Computed values

r²SCAN run on low-density a-InGaZnO₄ (ρ = 4.75 g/cm³), H that isn't a hydroxyl's at an O vacancy holding one H (charge 0; with one electron trapped on metals) (remark: not checked against measurements; a learned potential made the glass; such forms are almost never the stable ones; some sites may ionize in a larger cell) finished: site-averaged isotropic hyperfine constant of ¹H (12 sites) = 30 MHz, ¹H isotropic hyperfine coupling a_iso (lowest of 12 sites) = 3 MHz, highest ¹H isotropic hyperfine coupling A_iso among 12 sites = 114 MHz, ¹H isotropic hyperfine coupling (A_iso) scatter (1σ, N = 12 sites) = 38 MHz, isotropic ¹H hyperfine coupling (mean over the 4 sites where it's bonded to 1 Ga and 1 Zn) = 11 MHz, isotropic ¹H hyperfine coupling (mean over the 4 sites where it's bonded to 1 In and 1 Ga) = 34 MHz